DFT results

Task: estimate the r²SCAN result for SrMgIrO6 (space group P312).
Answer: imaginary part of the interband dielectric function at 3 eV 2.2 and imaginary part of the interband dielectric function at 5 eV 0.07

Task: estimate the r²SCAN result for BaCo2P2 (space group I4/mmm).
Answer: imaginary part of the interband dielectric function at 3 eV 6.1 and imaginary part of the interband dielectric function at 5 eV 7.1

Task: estimate the r²SCAN result for Au2MgBa2 (space group No. 72).
Answer: imaginary part of the interband dielectric function at 3 eV 3.5 and imaginary part of the interband dielectric function at 5 eV 4.7

Task: estimate the r²SCAN result for SrCu3Ru4O12 (space group Im-3).
Answer: imaginary part of the interband dielectric function at 0.5 eV 34, imaginary part of the interband dielectric function at 0.75 eV 11, imaginary part of the interband dielectric function at 1 eV 5.2, imaginary part of the interband dielectric function at 1.25 eV 4.3, imaginary part of the interband dielectric function at 1.5 eV 6.5 and imaginary part of the interband dielectric function at 2 eV 6.1

Task: estimate the r²SCAN result for SnPtNd (space group No. 189).
Answer: imaginary part of the interband dielectric function at 0.5 eV 14, imaginary part of the interband dielectric function at 0.75 eV 11, imaginary part of the interband dielectric function at 1 eV 19, imaginary part of the interband dielectric function at 1.25 eV 27, imaginary part of the interband dielectric function at 1.5 eV 27 and imaginary part of the interband dielectric function at 2 eV 24

Task: estimate the r²SCAN result for Bi2TiZr6 (space group No. 189).
Answer: imaginary part of the interband dielectric function at 0.5 eV 66, imaginary part of the interband dielectric function at 0.75 eV 53, imaginary part of the interband dielectric function at 1 eV 39, imaginary part of the interband dielectric function at 1.25 eV 31, imaginary part of the interband dielectric function at 1.5 eV 31 and imaginary part of the interband dielectric function at 2 eV 22

Task: estimate the r²SCAN result for Zn4Pt3MgSr2 (space group No. 115).
Answer: imaginary part of the interband dielectric function at 3 eV 8.8 and imaginary part of the interband dielectric function at 5 eV 3.7

Q: What does r²SCAN+rVV10 give for SeBr2Cl3F6 (space group C2/m)?
A: The imaginary part of the interband dielectric function at 0.5 eV is 0.00, the imaginary part of the interband dielectric function at 0.75 eV is 0.00, the imaginary part of the interband dielectric function at 1 eV is 0.04, the imaginary part of the interband dielectric function at 1.25 eV is 3.3, the imaginary part of the interband dielectric function at 1.5 eV is 10 and the imaginary part of the interband dielectric function at 2 eV is 2.5.

Q: What does r²SCAN give for CoMn (space group No. 166)?
A: The imaginary part of the interband dielectric function at 0.5 eV is 58, the imaginary part of the interband dielectric function at 0.75 eV is 60, the imaginary part of the interband dielectric function at 1 eV is 57, the imaginary part of the interband dielectric function at 1.25 eV is 31, the imaginary part of the interband dielectric function at 1.5 eV is 26 and the imaginary part of the interband dielectric function at 2 eV is 21.

Q: What does r²SCAN give for RhCaSr2Ba (space group No. 123)?
A: The imaginary part of the interband dielectric function at 0.5 eV is 40, the imaginary part of the interband dielectric function at 0.75 eV is 27, the imaginary part of the interband dielectric function at 1 eV is 19, the imaginary part of the interband dielectric function at 1.25 eV is 17, the imaginary part of the interband dielectric function at 1.5 eV is 12 and the imaginary part of the interband dielectric function at 2 eV is 11.

Task: estimate the r²SCAN result for InPd4La2Ge3 (space group No. 115).
Answer: imaginary part of the interband dielectric function at 0.5 eV 72, imaginary part of the interband dielectric function at 0.75 eV 40, imaginary part of the interband dielectric function at 1 eV 24, imaginary part of the interband dielectric function at 1.25 eV 17, imaginary part of the interband dielectric function at 1.5 eV 15 and imaginary part of the interband dielectric function at 2 eV 14

Q: What does r²SCAN give for Ga6RuY2 (space group No. 164)?
A: The imaginary part of the interband dielectric function at 3 eV is 21 and the imaginary part of the interband dielectric function at 5 eV is 10.

Q: What does r²SCAN give for Zr5AgIn4 (space group P4/mmm)?
A: The imaginary part of the interband dielectric function at 0.5 eV is 66, the imaginary part of the interband dielectric function at 0.75 eV is 46, the imaginary part of the interband dielectric function at 1 eV is 34, the imaginary part of the interband dielectric function at 1.25 eV is 20, the imaginary part of the interband dielectric function at 1.5 eV is 16 and the imaginary part of the interband dielectric function at 2 eV is 16.

Q: What does r²SCAN give for Ti4CON2 (space group No. 10)?
A: The imaginary part of the interband dielectric function at 3 eV is 5.6 and the imaginary part of the interband dielectric function at 5 eV is 7.3.

Task: estimate the r²SCAN result for ZnZr2Sc (space group No. 139).
Answer: imaginary part of the interband dielectric function at 0.5 eV 91, imaginary part of the interband dielectric function at 0.75 eV 56, imaginary part of the interband dielectric function at 1 eV 45, imaginary part of the interband dielectric function at 1.25 eV 35, imaginary part of the interband dielectric function at 1.5 eV 27 and imaginary part of the interband dielectric function at 2 eV 17

Task: estimate the r²SCAN result for Pt2ScCa2 (space group No. 15).
Answer: imaginary part of the interband dielectric function at 3 eV 6.7 and imaginary part of the interband dielectric function at 5 eV 5.7

Q: What does r²SCAN give for AgPt2Rh (space group No. 123)?
A: The imaginary part of the interband dielectric function at 3 eV is 12 and the imaginary part of the interband dielectric function at 5 eV is 4.6.

Q: What does r²SCAN give for PtPdRuTa (space group No. 47)?
A: The imaginary part of the interband dielectric function at 3 eV is 27 and the imaginary part of the interband dielectric function at 5 eV is 11.

Q: What does r²SCAN give for Fe2Ni9Zn (space group P4/mmm)?
A: The imaginary part of the interband dielectric function at 0.5 eV is 33, the imaginary part of the interband dielectric function at 0.75 eV is 35, the imaginary part of the interband dielectric function at 1 eV is 35, the imaginary part of the interband dielectric function at 1.25 eV is 36, the imaginary part of the interband dielectric function at 1.5 eV is 44 and the imaginary part of the interband dielectric function at 2 eV is 29.

Task: estimate the r²SCAN result for ordered Zr0.5Ti0.5N (space group No. 123).
Answer: imaginary part of the interband dielectric function at 0.5 eV 12, imaginary part of the interband dielectric function at 0.75 eV 3.9, imaginary part of the interband dielectric function at 1 eV 2.8, imaginary part of the interband dielectric function at 1.25 eV 2.6, imaginary part of the interband dielectric function at 1.5 eV 3.0 and imaginary part of the interband dielectric function at 2 eV 1.2

Task: estimate the r²SCAN result for Ni4DyB (space group No. 191).
Answer: imaginary part of the interband dielectric function at 0.5 eV 78, imaginary part of the interband dielectric function at 0.75 eV 62, imaginary part of the interband dielectric function at 1 eV 45, imaginary part of the interband dielectric function at 1.25 eV 31, imaginary part of the interband dielectric function at 1.5 eV 29 and imaginary part of the interband dielectric function at 2 eV 26

Q: What does r²SCAN give for AuCu5 (space group No. 8)?
A: The imaginary part of the interband dielectric function at 0.5 eV is 89, the imaginary part of the interband dielectric function at 0.75 eV is 24, the imaginary part of the interband dielectric function at 1 eV is 9.7, the imaginary part of the interband dielectric function at 1.25 eV is 7.2, the imaginary part of the interband dielectric function at 1.5 eV is 7.7 and the imaginary part of the interband dielectric function at 2 eV is 11.

Task: estimate the r²SCAN result for Al4ZrCa (space group No. 216).
Answer: imaginary part of the interband dielectric function at 3 eV 19 and imaginary part of the interband dielectric function at 5 eV 9.3

Q: What does r²SCAN give for Pt2BaGeSb (space group No. 11)?
A: The imaginary part of the interband dielectric function at 3 eV is 6.3 and the imaginary part of the interband dielectric function at 5 eV is 7.7.

Task: estimate the r²SCAN result for Heusler ScPd2Sn (space group Fm-3m).
Answer: imaginary part of the interband dielectric function at 3 eV 12 and imaginary part of the interband dielectric function at 5 eV 14

Q: What does r²SCAN give for Au3Cs2H6 (space group No. 12)?
A: The imaginary part of the interband dielectric function at 0.5 eV is 0.00, the imaginary part of the interband dielectric function at 0.75 eV is 0.00, the imaginary part of the interband dielectric function at 1 eV is 0.00, the imaginary part of the interband dielectric function at 1.25 eV is 0.00, the imaginary part of the interband dielectric function at 1.5 eV is 0.18 and the imaginary part of the interband dielectric function at 2 eV is 0.88.

Q: What does r²SCAN give for ordered AgGa0.25Al1.75 (space group No. 164)?
A: The imaginary part of the interband dielectric function at 3 eV is 14 and the imaginary part of the interband dielectric function at 5 eV is 2.5.

Task: estimate the r²SCAN result for ordered Hf0.5Zr4.5Zn (space group No. 123).
Answer: imaginary part of the interband dielectric function at 3 eV 14 and imaginary part of the interband dielectric function at 5 eV 6.5

Q: What does r²SCAN give for SnZrMg14 (space group No. 38)?
A: The imaginary part of the interband dielectric function at 3 eV is 7.3 and the imaginary part of the interband dielectric function at 5 eV is 1.6.

Q: What does r²SCAN give for RuNiCr2 (space group No. 123)?
A: The imaginary part of the interband dielectric function at 0.5 eV is 82, the imaginary part of the interband dielectric function at 0.75 eV is 39, the imaginary part of the interband dielectric function at 1 eV is 42, the imaginary part of the interband dielectric function at 1.25 eV is 43, the imaginary part of the interband dielectric function at 1.5 eV is 38 and the imaginary part of the interband dielectric function at 2 eV is 35.

Q: What does r²SCAN give for AlTa4S8 (space group P63/mmc)?
A: The imaginary part of the interband dielectric function at 0.5 eV is 1.8, the imaginary part of the interband dielectric function at 0.75 eV is 0.57, the imaginary part of the interband dielectric function at 1 eV is 0.35, the imaginary part of the interband dielectric function at 1.25 eV is 1.2, the imaginary part of the interband dielectric function at 1.5 eV is 3.5 and the imaginary part of the interband dielectric function at 2 eV is 1.5.

Task: estimate the r²SCAN result for Ir2ZrSi2 (space group No. 139).
Answer: imaginary part of the interband dielectric function at 0.5 eV 24, imaginary part of the interband dielectric function at 0.75 eV 25, imaginary part of the interband dielectric function at 1 eV 23, imaginary part of the interband dielectric function at 1.25 eV 26, imaginary part of the interband dielectric function at 1.5 eV 23 and imaginary part of the interband dielectric function at 2 eV 16